Computed values

r2SCAN+rVV10 run on AgAlS2 in P-4m2, (112) surface finished: ionisation energy = 6.2 eV
r2SCAN meta-GGA run on (10-10) 4H-BaMnO₃ surface finished: surface formation energy = 1.0 J/m2
revTPSS run on cubic TiRu₈Ge₃Si₄ in Pm-3m finished: formation energy from the elements = -0.7 eV per atom
r2SCAN+rVV10 run on rhombohedral RbY₂ThSb₂Te₂ in R-3m finished: V/N = 34 A^3/atom